Simulation summary

## Sn2SSe, sheet
HSE06 results
calculated bandgap: 1.54 eV